DFT results

orthorhombic YAsTe (Pnma, no. 62), (101) slab, YTe-terminated, with Te beneath, from the bulk band edges; HSE06; ionization energy: 4.29 eV
monoclinic iodyl disulfate (S<sub>2</sub>I<sub>2</sub>O<sub>11</sub>) (P2<sub>1</sub>/c, no. 14), H interstitial, in equilibrium with the host's decomposition products; r2SCAN+rVV10 with HSE06 band edges (remark: further charges may be stable); formation energy with Fermi level at valence band top (charge +1): -1.55 eV; formation energy with Fermi level at valence band top (charge 0): 1.57 eV; formation energy with Fermi level at valence band top (charge -1): 4.66 eV
monoclinic V<sub>2</sub>Te<sub>9</sub> (C2/c, no. 15), (110) slab, terminated by 2 Te, with V beneath; r2SCAN+rVV10; moment within spheres of topmost atoms (V): 1.38 μB
V<sub>2</sub>CP MAX phase (P6<sub>3</sub>/mmc, no. 194), (10-11) slab, V-terminated, with C beneath and, on the other side, P-terminated, with V and C beneath; r2SCAN; mean surface energy: 2.10 J/m²; mean tensile surface stress averaged over directions: 2.6 N/m
rhombohedral Ba<sub>2</sub>La<sub>2</sub>NiTe<sub>2</sub>O<sub>12</sub> (R-3, no. 148), (01-12) slab, LaO-terminated, with O beneath, from the bulk band edges; r2SCAN+U; electron affinity: 1.94 eV
monoclinic GeSeS (P2<sub>1</sub>/c, no. 14), Sb atom occupying a Ge lattice site; r2SCAN+rVV10 with HSE06 band edges; emission width at 300 K (hole capture at charge -1): 0.33 eV
monoclinic Sb<sub>4</sub>(P<sub>2</sub>Se<sub>6</sub>)<sub>3</sub> (P2<sub>1</sub>/c, no. 14), (100) slab, terminated by 2 Se, with Se beneath; r2SCAN+rVV10; outer atoms move out from slab middle (Se): -0.04 Å
orthorhombic cadmium diphosphide, Ge atom occupying a P lattice site, Wyck. 4a, frac. coords. 0.12 0.44 0.35, most defect-favoring growth limit; r2SCAN with HSE06 band edges; formation energy with Fermi level at valence band top (charge +1): 0.99 eV; formation energy with Fermi level at valence band top (charge 0): 1.08 eV; formation energy with Fermi level at valence band top (charge -1): 1.80 eV
Cs2Te3 (Cmc21), interstitial H; r2SCAN+rVV10 with HSE06 band edges; transition level above valence band (+1/0): 0.74 eV; transition level below conduction band (+1/0): 0.43 eV; transition level above valence band (0/-1): 1.05 eV; transition level below conduction band (0/-1): 0.11 eV
SrSi7P10 (P1), interstitial H; DD-RSH-CAM; transition level above valence band (+1/0): 1.34 eV; transition level below conduction band (+1/0): 0.02 eV
trigonal strontium magnesium tantalate (Sr<sub>3</sub>MgTa<sub>2</sub>O<sub>9</sub>) (P-3m1, no. 164); r2SCAN; volume: 12.8 Å³/atom
monoclinic RhSnS (P2<sub>1</sub>/c, no. 14), Br atom occupying a S lattice site, under the most favorable growth conditions for the defect; r2SCAN with HSE06 band edges (remark: further charges may be stable); formation energy with Fermi level at valence band top (charge +1): 1.23 eV; formation energy with Fermi level at valence band top (charge 0): 1.57 eV
monoclinic yttrium oxyfluoride (YOF) (P2<sub>1</sub>/c, no. 14), Zr atom occupying an Y lattice site, under the most favorable growth conditions for the defect; r2SCAN with HSE06 band edges; formation energy with Fermi level in mid gap: -0.71 eV
Hf5TiN6 (C2/m), (131) surface, ending in Hf5TiN6 over Hf5TiN6; r2SCAN; surface energy: 1.62 J/m2
La5Sn2O12 (C2/m), (001) surface, ending in half a plane of La over 2 O and La; r2SCAN; outer atoms move out from slab middle (La): -0.38 Å
orthorhombic Ba<sub>5</sub>Si<sub>2</sub>N<sub>6</sub> (P2<sub>1</sub>2<sub>1</sub>2<sub>1</sub>, no. 19), (010) slab, Ba-terminated, with Ba, N and N beneath; r2SCAN (remark: The ionisation energy lies outside the usual range, so it may be wrong); outer atoms move out from slab middle (Ba): -0.14 Å